DFT results

Within WC, Ge2ZrTiO6 in P4mm is found to have a direction-averaged hole mass m_h (harmonic mean) of 0.615 m₀. Ge3Si3N8 in P-6 (+1% uniaxial strain along [0001]) was studied in DFT (PBEsol) (remark: doubtful), where its direction-averaged hole mass m_h (harmonic mean) equals 1.374 m₀. Within WC, silver nitrate in R3m is found to have a direction-averaged hole mass m_h (harmonic mean) of 2.086 m₀. Within DFT (PBE), the barium aluminum titanium oxide Ba3Al2TiO8 in Cm (remark: doubtful) is found to have a direction-averaged hole mass m_h (harmonic mean) of 3.103 m₀. the magnesium zinc oxide MgZnO2 in Pmn21 (+1% uniaxial strain along [010]) was studied in mBJ (remark: doubtful), where its direction-averaged hole mass m_h (harmonic mean) equals 1.341 m₀. Within rSCAN, W3MoSe4Te4 in Cm is found to have a direction-averaged hole mass m_h (harmonic mean) of 1.146 m₀. Sr2GaNbO6 in P4/mmm was studied in DFT-LDA, where its direction-averaged hole mass m_h (harmonic mean) equals 1.287 m₀. Within DFT (PBEsol), the scandium aluminum gallium nitride ScAlGaN3 in P3m1 is found to have a direction-averaged hole mass m_h (harmonic mean) of 0.669 m₀, a Hill-averaged shear modulus G_H of 142.5 GPa, an aggregate Young's modulus Y (VRH) of 354.7 GPa, an elastic constant C11 of 469.1 GPa and an elastic constant C12 of 131.7 GPa.